DFT results

Q: What does r²SCAN give for a complex of a gallium vacancy and silicon on the gallium site (V_Ga–Si_Ga) in zinc-blende gallium phosphide (charge -2, Cs symmetry, local vibrational mode: the 2nd highest of 4)?
A: The ²⁸Si→³⁰Si isotope shift of the harmonic frequency for the defect's Si atom is -7.5 cm-1.

Q: What does r²SCAN give for a complex of gallium on the aluminum site and carbon on the aluminum site (Ga_Al–C_Al) in α-alumina (charge +3, C1 symmetry, local vibrational mode: the 2nd highest of 3) (remark: its lab check passed, but had no case like this)?
A: The harmonic isotope shift ν(¹³C) − ν(¹²C) for substitution of the defect C atom is -40.2 cm-1.